DFT results

At the r²SCAN level, Ca2Zn5Sn in Cmcm shows a D(EF) of 0.49 per eV per atom.
According to r2SCAN+rVV10, orthorhombic Y4CBiSb in Cmcm has a D(EF) of 0.72 per eV per atom.
According to r²SCAN, orthorhombic ZrCu2Si in Cmcm has a D(EF) of 0.33 per eV per atom.
According to r²SCAN, tetragonal BiPd5Mg2 in I4/mmm has a D(EF) of 0.36 per eV per atom.
At the r²SCAN level, orthorhombic Ta2FeSrN4 in Cmcm shows a D(EF) of 0.13 per eV per atom.
At the r²SCAN level, A15 Nb3Os in Pm-3n shows a D(EF) of 0.65 per eV per atom.
According to r²SCAN, monoclinic Ga2Co4LaCa2 in C2/m has a D(EF) of 0.51 per eV per atom.
According to r²SCAN, YMnIrSi2 in I-4m2 has a D(EF) of 0.30 per eV per atom.